At the PBEsol level, an isolated sheet of Ag<sub>3</sub>Ga<sub>3</sub>S<sub>2</sub>Se<sub>4</sub> (remark: doubtful) shows a WF of 4.53 eV.
According to PBE, an isolated sheet of NbSe<sub>2</sub> has a WF of 5.53 eV.
At the r2SCAN level, an isolated sheet of TiMo<sub>2</sub>S<sub>4</sub>Se<sub>2</sub> (remark: doubtful) shows a WF of 5.90 eV.
At the PBE level, an isolated sheet of SnSeTe (remark: doubtful) shows a WF of 5.03 eV.
According to RPBE, an isolated sheet of GeSc<sub>2</sub>Se<sub>2</sub>Te<sub>2</sub> (remark: doubtful) has a WF of 4.32 eV.
At the vdW-DF-cx level, an isolated sheet of VPt<sub>2</sub>Te<sub>6</sub> shows a WF of 4.72 eV.
At the r2SCAN level, an isolated sheet of SbPbPCl (remark: doubtful) shows a WF of 3.89 eV.
At the LDA level, a sheet of TiSnSe4 shows a WF of 5.83 eV.
At the revPBE level, an isolated sheet of CrTe<sub>2</sub> shows a WF of 5.11 eV.
According to RPBE, an isolated sheet of NiO (using the SnO cell parameters) (remark: doubtful) has a WF of 4.49 eV.
According to r2SCAN, an isolated sheet of VSnS<sub>4</sub> has a WF of 6.40 eV.
At the PBEsol level, an isolated sheet of TaNbS<sub>2</sub>Se<sub>2</sub> (+2% uniaxial strain along the shortest lattice vector, other dimensions fixed) shows a WF of 5.03 eV.
At the PBEsol level, an isolated sheet of TiReS<sub>2</sub>Se<sub>2</sub> (remark: doubtful) shows a WF of 5.72 eV.
At the PBE level, an isolated sheet of C (uniaxial strain of -1% in the sheet plane, transverse to the shortest primitive vector) shows a WF of 4.38 eV.
At the PBEsol level, an isolated sheet of HfVSe<sub>2</sub>Te<sub>2</sub> (uniaxially strained by -2% along a shortest lattice vector) (remark: doubtful) shows a WF of 5.16 eV.
At the PBEsol level, an isolated sheet of TiSnTaTe<sub>6</sub> (remark: doubtful) shows a WF of 4.84 eV.
At the PBE level, an isolated sheet of SnSTe (using the WSTe cell parameters) (remark: doubtful) shows a WF of 4.80 eV.
According to WC, an isolated sheet of TiVO<sub>4</sub> (uniaxial strain of +1.5% in the sheet plane, transverse to the shortest primitive vector) has a WF of 6.25 eV.
According to revPBE+D3(BJ), an isolated sheet of La<sub>2</sub>O<sub>2</sub>In<sub>2</sub>Se<sub>3</sub>S (remark: doubtful) has a WF of 6.04 eV.
At the LDA level, an isolated sheet of Hf<sub>2</sub>Ti<sub>2</sub>S<sub>4</sub>TeSe<sub>3</sub> (uniaxially strained by -0.75% along a shortest lattice vector) (remark: doubtful) shows a WF of 5.60 eV.
According to r2SCAN, an isolated sheet of MoS<sub>2</sub> (using the TaS<sub>2</sub> cell parameters) has a WF of 5.45 eV.
At the PBE level, an isolated sheet of ReSSe (using the WSSe cell parameters) (remark: doubtful) shows a WF of 4.24 eV.
According to PBE, an isolated sheet of PtTa<sub>2</sub>S<sub>4</sub>Se<sub>2</sub> (remark: doubtful) has a WF of 5.22 eV.
At the PBEsol level, an isolated sheet of WZrS<sub>4</sub> (uniaxial strain of -0.5% in the sheet plane, transverse to the shortest primitive vector) shows a WF of 6.09 eV.